Simulation summary

With rev-vdW-DF2, we obtain for the reaction Ir(CO)* → Ir* + CO* on Al/Ir-terminated IrAl(110) precovered with 6.8 Al(CH3) per nm² (1.02 nm² cell) (remark: this method missed its lab check on clean surfaces' barriers; the layer rearranges into a higher form than its reference, and a lower one may exist; the barrier may be too high, as the path starts above the reactants' lowest state) a reverse barrier height, E$_b$,rev, from products at infinite separation on the surface of 0.95 eV. Calculations on AlH(CH$_3$)$_2$* → AlH(CH$_3$)* + CH$_3$* on Al/Sc-terminated Al$_3$Sc(111) with 10.3 Sc/nm² preadsorbed (surface cell area 1.16 nm²) with optB88-vdW//rev-vdW-DF2 (remark: the same calculation in rev-vdW-DF2 missed its lab check on clean surfaces' barriers; an adsorbed state may be short-lived; the program warned about an electronic state; further bonds break past the saddle) yield a reverse barrier height, E$_b$,rev, from products at infinite separation on the surface of 0.42 eV. Calculations on the reaction Si3H8* → SiH3SiH2SiH2* + H* on Si-terminated IrSi(011) (axes b < a < c) precovered with 5.1 F per nm² (1.57 nm² cell) with optB88-vdW//rev-vdW-DF2 (remark: the same calculation in rev-vdW-DF2 missed its lab check on clean surfaces' barriers) yield a reverse barrier height, E$_b$,rev, from products at infinite separation on the surface of 1.36 eV. Calculations on H$_2$* → 2 H* on the (110) facet of Al$_3$Ta, Al-terminated and precovered with 15.8 Ta per nm² (surface cell area 1.4 nm²) with rev-vdW-DF2 (remark: this method missed its lab check on clean surfaces' barriers) yield a reverse barrier height, E$_b$,rev, from products at infinite separation on the surface of 1.85 eV and an apparent activation barrier, referenced to the gas-phase reactant of -0.37 eV. With RPBE//rev-vdW-DF2, we obtain for the Si$_3$H$_8$* → SiH$_3$SiH$_2$* + SiH$_3$* step on a mixed Ni/Si-terminated NiSi(111) slab carrying 2.6 co-adsorbed PF$_3$ per nm² (surface cell area 1.16 nm²) (remark: the layer rearranges into a higher form than its reference, and a lower one may exist; a lower path, on which other bonds change too, may exist) a reverse barrier height, E$_b$,rev, from products at infinite separation on the surface of 2.58 eV, an apparent activation barrier, referenced to the gas-phase reactant of 2.24 eV and a ΔE$_a$,app (covered − clean), with gas-phase reference states of 1.09 eV. Calculations on dissociation of adsorbed SiCl$_3$ into SiCl$_2$* and Cl* on the Ru/Si-terminated (110) surface of CsCl-type RuSi at an extra Si precoverage of 14.4 nm⁻² (surface cell area 0.97 nm²) with rev-vdW-DF2 (remark: this method missed its lab check on clean surfaces' barriers; the surface itself rearranges) yield a reverse barrier height, E$_b$,rev, from products at infinite separation on the surface of 0.63 eV. With r2SCAN+rVV10//rev-vdW-DF2, we obtain for the decomposition of surface-bound CH$_3$CH$_2$I to surface-bound CH$_3$CHI and H on Ir(111) with 2.9 coadsorbed PF$_3$ per nm² (surface cell area 1.03 nm²) (remark: the same calculation in rev-vdW-DF2 missed its lab check on clean surfaces' barriers; an adsorbed state may be short-lived; further bonds break past the saddle) a reverse barrier height, E$_b$,rev, from products at infinite separation on the surface of 0.86 eV. Calculations on cleavage of adsorbed OH into coadsorbed H and O on an Rh(111) surface with a preexisting O coverage of 9.9 nm⁻² (surface cell area 1.01 nm²) with optB88-vdW//rev-vdW-DF2 (remark: the same calculation in rev-vdW-DF2 missed its lab check on clean surfaces' barriers; the layer rearranges into a higher form than its reference, and a lower one may exist; the search may have missed a lower arrangement of the layer) yield a reverse barrier height, E$_b$,rev, from products at infinite separation on the surface of 0.82 eV. With r2SCAN+rVV10//rev-vdW-DF2, we obtain for the SiH$_3$SiHSiH$_3$–H bond-breaking step Si$_3$H$_8$* → SiH$_3$SiHSiH$_3$* + H* on Si-terminated TaSi$_2$(10$\bar{1}$2) with 3.9 N(CH$_3$)$_2$ nm⁻² preadsorbed (surface cell area 1.53 nm²) (remark: the same calculation in rev-vdW-DF2 missed its lab check on clean surfaces' barriers; the surface itself rearranges; the layer rearranges into a higher form than its reference, and a lower one may exist; an adsorbed state may be short-lived; the saddle has no imaginary mode on a rigid slab; the saddle is mainly another motion than the bond's breaking) a reverse barrier height, E$_b$,rev, from products at infinite separation on the surface of 1.58 eV. Calculations on the surface reaction SiH$_3$Cl* → SiH$_3$* + Cl* on silicon-terminated tetragonal MoSi$_2$(112) precovered with 4.0 N(CH$_3$)$_2$/nm² (surface cell area 1.24 nm²) with RPBE//rev-vdW-DF2 (remark: an adsorbed state may be short-lived; the barrier may be too low, as DFT didn't follow the whole path) yield a reverse barrier height, E$_b$,rev, from products at infinite separation on the surface of 1.73 eV. Calculations on the reaction H2* → 2 H* on Ni-terminated δ-Ni2Si(100) (axes b < a < c) precovered with 13.4 Si per nm² (1.05 nm² cell) with rev-vdW-DF2 (remark: this method missed its lab check on clean surfaces' barriers; the surface itself rearranges) yield a reverse barrier height, E$_b$,rev, from products at infinite separation on the surface of 2.01 eV. Calculations on the reaction Si3H8* → SiH3SiH2* + SiH3* on Si-terminated PtSi(011) (axes b < a < c) precovered with 15.8 Si per nm² (surface cell area 1.58 nm²) with r2SCAN+rVV10//rev-vdW-DF2 (remark: the same calculation in rev-vdW-DF2 missed its lab check on clean surfaces' barriers; the surface itself rearranges; the layer rearranges into a lower form than its reference; the search may have missed a lower arrangement of the layer) yield a reverse barrier height, E$_b$,rev, from products at infinite separation on the surface of 2.55 eV. Calculations on the reaction CH3* → CH2* + H* on Si-terminated NbSi2(10-12) precovered with 7.8 CH3 per nm² (1.53 nm² cell) with r2SCAN+rVV10//rev-vdW-DF2 (remark: the same calculation in rev-vdW-DF2 missed its lab check on clean surfaces' barriers; the surface itself rearranges; an adsorbed state may be short-lived; the layer rearranges into a higher form than its reference, and a lower one may exist; may include a further rebuilding of the surface) yield a reverse barrier height, E$_b$,rev, from products at infinite separation on the surface of 0.94 eV. Calculations on the surface reaction SiH$_3$Cl* → SiH$_3$* + Cl* on silicon-terminated tetragonal WSi$_2$(112) precovered with 4.0 N(CH$_3$)$_2$/nm² (surface cell area 1.24 nm²) with RPBE//rev-vdW-DF2 (remark: the barrier may be too high, as the path starts above the reactants' lowest state) yield a reverse barrier height, E$_b$,rev, from products at infinite separation on the surface of 2.57 eV, an apparent activation barrier, referenced to the gas-phase reactant of 2.73 eV and a ΔE$_a$,app (covered − clean), with gas-phase reference states of 2.13 eV. Calculations on the reaction Si2H6* → 2 SiH3* on Co/Si-terminated CoSi(100) precovered with 2.6 acac per nm² (1.56 nm² cell, acac: acetylacetonate) with rev-vdW-DF2 (remark: this method missed its lab check on clean surfaces' barriers; the barrier may be too high, as the path starts above the reactants' lowest state) yield a reverse barrier height, E$_b$,rev, from products at infinite separation on the surface of 1.47 eV and an apparent activation barrier, referenced to the gas-phase reactant of 0.66 eV. With RPBE//rev-vdW-DF2, we obtain for dissociation of adsorbed O$_2$ into 2 adsorbed O on Ru(10$\bar{1}$5) precovered with 2.4 N,N'-dimethylacetamidinate per nm² (1.69 nm² cell, Me-amd: N,N'-dimethylacetamidinate) a reverse barrier height, E$_b$,rev, from products at infinite separation on the surface of 3.38 eV.